First-principles data

Compound	Case	Functional	Remark	Arrhenius activation energy referenced to the adsorbed state at 250 °C [eV]	lg(k/s⁻¹) for the reaction starting from the adsorbed state, 250 °C	log k_b (base 10, backward reaction, s⁻¹) at 250 °C	log10 of the reaction probability at 250 °C
a-HfO2 with an OH site density of 6.7 sites/nm²	reaction [C6H5O3P]H* + Hf(NMe2)4 → [C6H5O3P]Hf(NMe2)3* + HNMe2 (Hf(NMe2)4 = tetrakis(dimethylamido)hafnium) at a full inhibitor layer of phenylphosphonic acid (bound by PhPO3H2 + OH* → PC6H5O3* + H* + H2O; 3.3 per nm²), 1.19 nm² cell, gas at 10 Pa	transition-state theory on HSE06-D3(BJ)//r²SCAN+rVV10	not checked against measurements; from a constrained structure, not a true saddle; one patch of a glass that a learned potential made; the top may be a constrained point on the way into the layer; with estimated vibrations	1.22	-1.9	8.3	-11.9